DFT results

We ran r²SCAN+D3 on CuNI [P-3m1] and found that its energy of formation is -0.1 eV/atom.

We ran r²SCAN+U on AgFeCl6 [P2/m] and found that its energy of formation is -0.7 eV/atom.

When Cs2OsO4Br2 [P1] is calculated with r²SCAN+rVV10, the energy of formation is -1.4 eV/atom.

We ran DFT-PBE on TiV2S3 [P63/mmc] and found that its energy of formation is -1.1 eV/atom.

When CrV3N4 [P-6m2] is calculated with DFT-PBE, the energy of formation is -1.0 eV/atom.

We ran HSE06+D3 on MgH2SO4F2 [P2_1/m] and found that its energy of formation is -1.9 eV/atom.

When NaTa2BS2 [R3m] is calculated with DFT-r2SCAN, the energy of formation is -1.1 eV/atom.

We ran DFT-PBE on Ce2CoNi3 [R-3m] and found that its energy of formation is -0.3 eV/atom.